Calculated properties

With MACE-MPA-0 (machine-learned potential), we obtain for Rh₃Cu (R3̄m) an average volume per atom of 13.8 Å³ per atom.